DFT results

rutile O2Ti (P42/mnm, #136), substitutional Y on the Ti site (Y_Ti) by DFT-HSE06 (remark: not checked against measurements) -> highest stable charge 1 e, lowest stable charge -1 e
gas-phase unimolecular decomposition of the MoOCl4 cation to MoOCl3 + Cl⁺ by ωB97M-V//ωB97X-D3(BJ) (remark: not checked against measurements) -> dissociation energy at 0 K 4.63 eV
reaction TiCl4(g) + Si2Cl6(g) + 5 H2(g) → TiSi2(s) + 10 HCl(g) by CCSD(T) with measured sublimation enthalpies and rev-vdW-DF2's formation energy of the solid -> reaction enthalpy at 298 K 6.56 eV
surface decomposition of SiBrN(CH3)2* to SiN(CH3)2* + Br* on the Si termination of tetragonal-phase MoSi2(112) by rev-vdW-DF2 (remark: not checked against measurements) -> reaction energy (each species adsorbed separately) -0.09 eV
amorphous multicomponent oxide with In, Ga and Zn cations in a mole ratio of 2:1:2, In atom (with a share of the trapped electrons; neighbours O at 2.16, 2.20, 2.25, 2.27 and 2.28 Å; nearest metal Ga at 2.98 Å; 1.94 Å from the defect) at an O vacancy (charge 0; the missing O was bonded to 2 In and 2 Zn; nearest metals Zn at 1.6 Å, Zn at 1.7 Å, In at 1.9 Å, In at 2.6 Å and Ga at 3.4 Å) by DFT-r2SCAN (remark: such values missed their lab check, which had only other elements; a learned potential made the glass) -> quadrupole coupling C_Q of ¹¹⁵In -148 MHz, field-gradient asymmetry η 0.26
cubic W (Pm-3n, #223), H hopping between interstitial positions by RPBE on rescaled r2SCAN geometries (remark: the same calculation in r2SCAN missed its lab check on activation energies) -> migration barrier for diffusion in three dimensions (without zero-point energy) 0.27 eV, migration barrier for diffusion in three dimensions (with zero-point energy from r2SCAN) 0.25 eV
Ta substituting for one Cu atom in the first layer of the Cu(100) surface by BEEF-vdW on rescaled rev-vdW-DF2 geometries (remark: the same calculation in rev-vdW-DF2 missed its lab check on pure metals) -> substitution energy (Ta taken from solid Ta, Cu returned to solid Cu) 2.26 eV, segregation energy (from the like site 5.4 Å deep, negative if this site is favored) 1.10 eV
amorphous HfO2 with 6.7 OH per nm², reaction SiPh(OMe)3 → SiPh(OMe)2* + OMe* (SiPh(OMe)3 = trimethoxy(phenyl)silane), 1.19 nm² cell by optB88-vdW//r2SCAN+rVV10 (remark: r2SCAN+rVV10 missed its lab check on barriers; a lower path may exist; a proton moves first, over the path's highest saddle; includes a surface proton's move; one patch of a glass that a learned potential made; other bonds change too) -> activation barrier (from the adsorbed state) 0.03 eV